At the r²SCAN level, Ca2PtCu3Sn4 in P-4m2 shows an average Bader volume per Ca atom of 15.0 Å3, an average Bader volume per Pt atom of 26.5 Å3, an average Bader volume per Cu atom of 18.3 Å3 and an average Bader volume per Sn atom of 25.7 Å3.

At the r²SCAN level, tetragonal ZrTi2Ta in #123 shows an average Bader volume per Zr atom of 21.9 Å3, an average Bader volume per Ti atom of 14.7 Å3 and an average Bader volume per Ta atom of 25.8 Å3.

At the r2SCAN+rVV10 level, C5H3N2S2 in P21 shows an average Bader volume per C atom of 9.8 Å3, an average Bader volume per H atom of 5.8 Å3, an average Bader volume per N atom of 15.9 Å3 and an average Bader volume per S atom of 20.0 Å3.

At the r2SCAN+U+rVV10 level, monoclinic Ba2MnI6 in #14 shows an average Bader volume per Ba atom of 28.4 Å3, an average Bader volume per Mn atom of 13.7 Å3 and an average Bader volume per I atom of 48.1 Å3.

At the r2SCAN+U level, Zn2MnTa2O8 in C2/c shows an average Bader volume per Zn atom of 9.5 Å3, an average Bader volume per Mn atom of 9.8 Å3, an average Bader volume per Ta atom of 9.3 Å3 and an average Bader volume per O atom of 12.8 Å3.

At the r2SCAN+rVV10 level, monoclinic ordered WSe0.5S1.5 in #6 shows an average Bader volume per W atom of 13.1 Å3, an average Bader volume per Se atom of 23.0 Å3 and an average Bader volume per S atom of 21.2 Å3.

At the r2SCAN+rVV10 level, Tl3Sc2CrSe6 in C2/m shows an average Bader volume per Tl atom of 28.4 Å3, an average Bader volume per Sc atom of 10.8 Å3, an average Bader volume per Cr atom of 11.1 Å3 and an average Bader volume per Se atom of 29.9 Å3.

According to r²SCAN, tetragonal HfIr2Cu in #123 has an average Bader volume per Hf atom of 11.3 Å3, an average Bader volume per Ir atom of 18.4 Å3 and an average Bader volume per Cu atom of 11.2 Å3.